{"formula": "IO8PaS2", "sg": "P-3m1", "xc": "r2SCAN meta-GGA", "energy above hull [meV/atom]": 54, "cohesive energy [eV/atom]": 4.85, "density [g/cm³]": 4.53, "formation energy with spin-orbit coupling [eV/atom]": -1.839}
{"formula": "La2NiO6Sn", "sg": "R-3", "xc": "r2SCAN+U", "energy above hull [meV/atom]": 20, "density [g/cm³]": 7.12, "formation energy with spin-orbit coupling [eV/atom]": -2.767}